First-principles data

| formula | space group | case | functional | calculated Eg [eV] | measured |
|---|---|---|---|---|---|
| CuSeO3 | P21/m | on the lattice of AgSeO3 | PBEsol+DMFT | 1.88 | unstrained CuSeO3 (phase not stated): band gap 3.9 eV |
| monoclinic Zn2STe | C2 | - | HSE06 | 1.91 | ZnS0.5Te0.5 (alloy): band gap 2.36 eV |
| tetragonal Ga4BP5 | I-4m2 | - | AM05 | 0.62 | - |
| tetragonal MgHf2Ti intermetallic | P4/mmm | - | HISS+SOC | 0.00 | - |
| tetragonal Cs4Sr4AsPBi2 | I4mm | - | GW (G0W0@HSE06) | 1.61 | - |
| trigonal Ti3Ta2NbC6 (titanium tantalum niobium carbide) | P-3m1 | - | rSCAN | 0.00 | - |
| orthorhombic InGa3P3As | Amm2 | +0.5% uniaxial strain along [001] | B1WC | 1.76 | - |
| monoclinic Sr2Ca4TeSe5 | C2 | +1.12% shear strain between [100] and [010] | HSE06 | 2.82 | - |
| rhombohedral H6O2ICl | R3m | -3% biaxial strain in the (0001) plane, other dimensions held | HSE06+D3 | 5.68 | - |
| monoclinic Cs4AuI2Cl | P2/m | - | mBEEF | 3.81 | - |
| rhombohedral C3Si11 | R3m | - | HSE06 | 0.00 | - |
| ZnTiF6 | Fm-3m | - | MS1 | 4.76 | - |